Formula, Space group, experiment, Theory, Computed bandgap energy [eV]
NiTi₂B₂, No. 127, -, r²SCAN, 0.0
spinel Sc₂ZnO₄, -, -, HSE06, 4.9
K₆H₂ClF₃, No. 12, -, HSE06, 4.8
TlYS₂O₈, No. 164, -, HSE06, 6.6
Na₈Sb₂Se, No. 71, -, r2SCAN+rVV10, 0.8
Co3Te4, C2/m, -, HSE06, 0.0
C15H18N4O3, P21, -, HSE06, 4.4
Pd₄SrAs₃, No. 123, -, r²SCAN, 0.0
SnInRbCl₆, No. 149, -, r2SCAN+rVV10, 3.0
ScTl₃F₆, No. 225, -, HSE06, 4.0
Na2In2SiS6, Cc, band gap = 3.27 eV (monoclinic), HSE06, 3.5
Rb3MnF7, P4/mbm, -, HSE06, 4.1